Calculated properties

| compound | system | theory | remark | change in adsorption energy relative to the clean surface (positive = weaker binding) [eV] |
|---|---|---|---|---|
| N₂H₄ adsorbed on a (111) iridium surface already carrying 1.9 ethylcyclopentadienyl ligands per square nanometer | A = 1.61 nm² | optB88-vdW//rev-vdW-DF2 | the same calculation in rev-vdW-DF2 missed its lab check on clean surfaces; the clean surface's cell may differ in width | 0.31 |
| Rh(Me-amd)(CO)2 adsorbed on Rh(111) precovered with 15.9 Zn per nm² | 1.57 nm² cell, Me-amd: N,N'-dimethylacetamidinate | optB88-vdW//rev-vdW-DF2 | the same calculation in rev-vdW-DF2 missed its lab check on clean surfaces; a ligand is bound by another atom than usual | 2.06 |